At the HSE06 hybrid DFT level, a Se(S) center in stibnite antimony trisulfide (Pnma, #62) (on the 4c site with 3 Sb neighbours at a mean 2.75 Å) (remark: this charge state isn't settled) shows a minimum Se–S interatomic distance in charge state +2 of 2.24 Å, a Se off-site displacement, q = +2 of 0.51 Å, a minimum Se–Sb interatomic distance in charge state -2 of 2.66 Å, a Se off-site displacement, q = -2 of 0.08 Å, a minimum Se–Sb interatomic distance in charge state -3 of 2.62 Å and a Se off-site displacement, q = -3 of 0.13 Å.